First-principles data

formula & symmetry & case & functional & result \\
\hline
CaTlSeCl & R3m & - & DSH & calculated energy gap 3.8 eV \\
Ga3BP4 & P-4m2, tetragonal & - & OFR2 & electron effective mass m* 0.35 m₀ \\
ZnMgSSe & P6_3mc, hexagonal & pressurized to 4 GPa & DD-r2SCANH & calculated energy gap 4.0 eV \\
RbCsHOBr & P1, triclinic & lattice fixed to that of CsRbHOCl & HSE06 & calculated energy gap 4.8 eV \\